Simulation summary

Formula & Space group & System & Theory & Remark & Result \\
\hline
PtS$_{2}$Se$_{2}$Sn & #164 & - & rVV10 & - & lowest optical phonon at the zone centre (negative if imaginary) 30.97 cm⁻¹ \\
Ga$_{5}$N$_{2}$P$_{3}$ & #44 & - & DFT-HSE06 & - & volume 16.3 Å³/atom \\
Ti6RuAlC4 & P-6m2 & - & LAK & - & density of states within about 0.4 eV of the Fermi level 0.360 states/eV per atom \\
Hg2CdSTe2 & Cm & - & DFT-PBEsol & - & shear modulus (Hill average) 14.52 GPa; Young's modulus (Hill average) 39.42 GPa; Poisson's ratio (Hill average) 0.358; longitudinal speed of sound in a polycrystal 3.030 km/s; transverse speed of sound in a polycrystal 1.426 km/s; elastic Debye temperature 152.0 K \\
AlIrMnTa & #216 & ε_[111] = +1.5%, uniaxial & BLYP & - & lowest optical phonon at the zone centre (negative if imaginary) 141.0 cm⁻¹ \\
Br$_{5}$Cs$_{2}$ISn$_{2}$ & #38 & - & DFT-r2SCAN & - & energy of formation -1.42 eV/atom \\
AlEr$_{2}$Ni$_{2}$ & #71 & - & DFT-PBEsol & - & lattice constant a 4.106 Å; lattice constant b 5.276 Å; lattice constant c 8.242 Å; density 8.908 g/cm³; mean distance to the nearest neighbour 2.618 Å \\
CsLaO$_{2}$ & #160 & - & DFT (LDA) & doubtful & hole mass (harmonic mean over directions) 1.969 m_e \\